formula  space group  system  theory  remark  result
Cu(111) clean surface  -  reaction HfCl4 → HfCl3* + Cl* (dissociative adsorption), 0.88 nm² cell  r2SCAN+rVV10  -  Bader charge of the reacting Hf atom at the transition state 2.19 e; Bader charge of the reacting Cl atom at the transition state -0.58 e
isolated neutral Pt–Pt diatomic system  -  lowest electronic state found, spin-unrestricted  scalar-relativistic r2SCAN  -  Nα − Nβ at R = 2 Å 2; Nα − Nβ at R = 2.2 Å 2
vacancy-compensated Y-doped Hf0.5Zr0.5O2 (monoclinic, P21/c) with 6.25% Y on cation sites and 1.56% vacancies on O sites  -  stress-free, one quasi-random Hf15Zr15Y2O63 cell  r2SCAN+rVV10  not checked against measurements  energy referenced to the polar Pca21 structure -28.1 meV per formula unit
isolated neutral Ca–Cs atom pair  -  lowest electronic state found, the interaction energy over the bare nuclei's repulsion  scalar-relativistic r2SCAN  not checked against measurements  screening function Φ(R = 1.2 Å) 0.00716; screening function Φ(R = 1.3 Å) 0.00557; screening function Φ(R = 1.4 Å) 0.00436; screening function Φ(R = 1.5 Å) 0.00339; screening function Φ(R = 1.6 Å) 0.00265; screening function Φ(R = 1.8 Å) 0.00163
wurtzite-phase AlN in which 2.08% vacancies on the cation sublattice are compensated by 2.08% vacancies on the nitrogen sublattice  -  stress-free, Al47N47 cell  HSE  -  open-circuit longitudinal sound velocity along the c axis 10.73 km/s
wurtzite ZnO with Be on 33.3% of the cation sites  -  stress-free, one quasi-random Zn32Be16O48 cell  r²SCAN  not checked against measurements  a-axis length 3.059 Å; unit-cell edge c 4.917 Å
unimolecular decomposition of IrCl2(OH)(g) to IrCl(OH)(g) and Cl(g)  -  -  B2GP-PLYP-D3(BJ)//ωB97X-D3(BJ)  not checked against measurements; a ground state's spin is unsure  bond strength (BDE, 0 K) 2.79 eV
cubic diamond (C)  -  Cl_C, charge +2, 1 unpaired electron, no free-carrier scattering, 1e20 defects/cm³  HSE06 (partly with r2SCAN force constants) + T-matrix and Boltzmann transport  the same calculation in r2SCAN missed its lab check on dopants that give free carriers; leaves out scattering by the defect's spin or reorientation; from a small supercell, whose images affect the defect strongly; the force constants are rough  average phonon-defect scattering rate at 4 THz 1.3 ns⁻¹; average phonon-defect scattering rate at 6 THz 15 ns⁻¹; average phonon-defect scattering rate at 8 THz 280 ns⁻¹; average phonon-defect scattering rate at 12 THz 220 ns⁻¹; average phonon-defect scattering rate at 16 THz 140 ns⁻¹; average phonon-defect scattering rate at 24 THz 140 ns⁻¹
clean (100) surface of TiN  -  RuO4 adsorbed on a full inhibitor layer of 3-hexyne (bound by hexyne → C6H9* + ½ H2; 2.8 per nm²), 1.78 nm² cell, gas at 10 Pa  transition-state theory on optB88-vdW//r2SCAN+rVV10  not checked against measurements; its electronic state is in doubt; with estimated vibrations  log10 θ_mol,eq (fractional, non-reactive) at 250 °C 0.0
gas-phase reaction YCp2H → YCp2 + H  -  -  a collision-limit estimate on r2SCAN-D4//PBE0-D3(BJ)  not checked against measurements  upper-bound log10 k(p→∞) at 200 °C, with k in s⁻¹ -17.3; upper-bound log10 k(p→∞) at 300 °C, with k in s⁻¹ -11.4; upper-bound log10 k(p→∞) at 400 °C, with k in s⁻¹ -7.3
Ni(PF3)2 on (010)-oriented NiSi with a mixed Ni/Si terminating layer (crystal axes chosen so that b < a < c)  -  -  optB88-vdW//rev-vdW-DF2  the same calculation in rev-vdW-DF2 missed its lab check  formation energy taking Ni(s), HF(g), PH3(g) and H2(g) as the reference states -5.45 eV
tetragonal Ca1 Cu2 O7 Sr2 Tl1  P4/mmm  r2SCAN structure  LAK  -  mean Fermi velocity vF 4.99 ×10⁵ m/s
fluorinated monoclinic ZrO2(-111), with 18.0 F per nm²  -  etch step *ZrF5 + *O + HF(g) + HF(g) → *ZrF5-F + *O-H + HF(g) (HF splitting its H-F bond over ZrF5 and O, with a second HF as the proton's relay), 1.33 nm² cell  RPBE//r2SCAN+rVV10  not checked against measurements; other bonds change too; the product isn't quite the equation's; the surface is metastable, as it has a lower form  ΔE_rxn with reactants and products at infinite separation 0.83 eV; relative energy of the adsorbed product state (separated reactants = 0) 0.83 eV; energy required to desorb the volatile reaction product 0.00 eV
perovskite-phase SrTiO3  -  (110) film clamped to the lattice of SrNbO3, space group Cc, pseudocubic axes a ≤ b, single domain at 0 K and fixed strain  r2SCAN+rVV10 with PBEsol's Born charges and ε∞  this method missed its lab check; the cell is polar, so this may be a frozen ferroelectric's response; omits the quantum motion that keeps real SrTiO3 non-polar  ΔD/(ε0 ΔE) normal to the film between E = ±1 MV/cm 88.7; out-of-plane induced polarization at 1 MV/cm 7.77 μC/cm²; ESD (1 MV/cm, field normal to film) 4.27 J/cm³
slab model of the orthorhombic Pca21 HfO2 (101) surface (free-standing, 8 cation layers)  -  polar axis c, with 1 HF taken up on each face per 36 Å² cell  one-shot HSE06 on r2SCAN+rVV10 orbitals and geometries  not checked against measurements; sensitive to the arrangement of H  ionization energy shift with respect to the bare film (referenced to the bulk band edge, average of both faces) 1.13 eV
reduced-density amorphous InGaZnO4 (ρ = 4.75 g cm⁻³)  -  In atom (bonded to 5 O; to 6 O without the defect; 2.72 Å from the defect) at an O vacancy holding one H (charge +1; as H on metal; the missing O was bonded to 2 In and 1 Ga; nearest metals Ga at 1.8 Å, In at 2.3 Å, In at 2.7 Å, Zn at 3.2 Å and In at 3.5 Å)  r²SCAN  such values missed their lab check, which had only other elements; a learned potential made the glass  ¹¹⁵In C_Q 311 MHz; electric-field-gradient (EFG) asymmetry η 0.39
gaseous IrClBr3  -  name: tribromochloroiridium  CCSD(T)//ωB97X-D3(BJ)  not checked against measurements  vertical detachment energy of the anion 4.62 eV
Al/Ir-terminated IrAl(110) with one outermost Al atom replaced by Sb  -  -  r2SCAN+rVV10 on rescaled rev-vdW-DF2 geometries  the same calculation in rev-vdW-DF2 missed its lab check on pure metals  Sb-on-Al defect formation energy E_f (chemical potentials: gas-phase SbH3 − 3/2 H2 for Sb, elemental solid for Al) -1.15 eV; E_seg (vs. equivalent site 4.4 Å deep, negative when this site is preferred) -3.80 eV
amorphous In-Ga-Zn oxide (In:Ga:Zn = 1:1:4)  -  O atom (bonded to 2 Ga and 2 Zn; 3.02 Å from the defect) at an O vacancy holding one H (charge +1; as H on metal; the missing O was bonded to 1 In, 1 Ga and 2 Zn; nearest metals Ga at 1.9 Å, Zn at 2.0 Å, In at 2.5 Å, Zn at 2.6 Å and Zn at 3.3 Å)  HSE06 on r2SCAN geometries  such values missed their lab check; a learned potential made the glass  ¹⁷O quadrupolar coupling constant C_Q -2.27 MHz
hydrogen interstitial near the heterointerface of an amorphous HfO2 film on amorphous InGaZnO4  -  1.3 Å into the amorphous HfO2 from interface 1, bonded to 1 O at charge +1, bonded to 2 Hf at charge -1, Fermi level at the VBM of amorphous InGaZnO4, against H2 molecules  HSE  one site in one model; not checked against measurements  formation energy (q = +1) -3.35 eV
Cl transfer to the surface, SiClOC(CH3)(CHC(CH3)(O))* → SiOC(CH3)(CHC(CH3)(O))* + Cl*, on Co/Si-terminated CoSi(100)  -  -  RPBE//rev-vdW-DF2  a lower path, on which other bonds change too, may exist  intrinsic activation energy of the surface step, from the adsorbed reactant 0.52 eV
N2* on γ-TiAl(110) with Al termination  -  -  detailed balance with unit sticking on r2SCAN+rVV10//rev-vdW-DF2  the same calculation in rev-vdW-DF2 missed its lab check on binding energies; the slab's lower magnetic state isn't used  log10 of the desorption rate constant in s⁻¹ at 200 °C 3.8; log10 of the desorption rate constant in s⁻¹ at 300 °C 6.1; log10 of the desorption rate constant in s⁻¹ at 400 °C 7.6
polar Pca2₁ ZrO2 containing Ba on 3.12% of cation sites together with compensating O-site vacancies on 1.56% of O sites  -  stress-free, one quasi-random Zr31BaO63 cell, single domain, axis 1 the long one and 3 along the polarization as counted from fluorite  r²SCAN  not checked against measurements  C44 83 GPa; C55 76 GPa; C66 108 GPa
Al2O3 glass  -  reaction Al-O + HF → Al-F + H-O of one molecule with one Al-O bond, at one 1.85 Å bond picked for a low transition state, with the attacked Al bonded to 5 O, and the leaving O to 3 Al at angles of 92° and 145° to the bond  r2SCAN+rVV10  a learned potential made the glass  ZPE correction to the energy of the reactant complex (relative to the isolated molecule and pristine glass) 0.04 eV
Mo  Im-3m  in biaxial tension in (111), equal strains in the plane, free along its normal  r²SCAN  -  separation r(Mo–Mo) of the neighboring atoms pulled apart most when biaxially strained by 0% 2.729 Å; separation r(Mo–Mo) of the neighboring atoms pulled apart most when biaxially strained by 0.8% 2.746 Å; separation r(Mo–Mo) of the neighboring atoms pulled apart most when biaxially strained by 2% 2.772 Å; separation r(Mo–Mo) of the neighboring atoms pulled apart most when biaxially strained by 4% 2.817 Å
CH3NH(a) → CH3N(a) + H(a) on the Co(0001) facet  -  -  harmonic transition-state theory on rev-vdW-DF2  this method missed its lab check on barriers  log10(kf/s⁻¹) at 200 °C 9.2; log10(kf/s⁻¹) at 300 °C 10.0; log10(kf/s⁻¹) at 400 °C 10.5; 300 °C reverse rate constant per site at unit coverages, log10(k/s⁻¹) 3.1
orthorhombic Ba3 Sn5  Cmcm  r2SCAN structure, axes b < a < c  GGA-PBEsol  -  mean Fermi velocity vF 3.57 ×10⁵ m/s
orthorhombic Sc1 Si1  Cmcm  substitutional O (O_Si) in the off-centre configuration  PBEsol + defect scattering theory  not checked against measurements; another form has nearly the same energy  Δρ0,avg/c in the dilute limit 47.0 μΩ cm per at.%
gas-phase dissociative ionization e⁻ + SnMe(NH2)3 → Sn(NH2)3 + CH3⁺ + 2 e⁻  -  -  r2SCAN-D4//ωB97X-D3(BJ)  not checked against measurements  thermochemical threshold at 0 K 12.56 eV
aqueous [Ba(C2H6O7P2)(H2O)6]  -  distorted capped square antiprismatic, singlet, ligand bound by 1 alcohol OH and 2 phosphoryl O, protonated at coordinated alcohol O and phosphoryl O ×2; ligand, in any protonation state: 1-hydroxyethane-1,1-diphosphonate  B3LYP-D4/C-PCM with no outer waters  -  shortest bond length from Ba to the ligand's phosphoryl O 2.737 Å; longest bond length from Ba to the ligand's phosphoryl O 2.904 Å; bond length from Ba to the ligand's alcohol OH 2.897 Å; distance from Ba to the nearest coordinated water oxygen 2.809 Å; longest Ba–OH2 bond length 2.908 Å
bare wurtzite ZnO(10-10)  -  reaction SiMe3(NMe2) → SiMe3* + NMe2* (dissociative adsorption), 1.34 nm² cell  HSE06-D3(BJ)//r2SCAN+rVV10  not checked against measurements; a structure isn't fully relaxed; charge probably enters the slab's conduction band, so it's sensitive to the k-mesh and method  ΔE_rxn from the separated reactants to the product -1.43 eV
gaseous Ta(NEt)Br3⁺  -  doublet, cation of: tribromo(ethylimido)tantalum  ωB97X-D3(BJ)  -  Ta–N interatomic distance 1.855 Å; min. Ta-Br distance (centre to ligand) 2.361 Å; longest Ta(center)–Br(ligand) distance 2.374 Å; smallest ∠(Br–Ta–Br) 109 °; largest bromine–tantalum–bromine bond angle 114 °; min ∠Br-Ta-N 106 °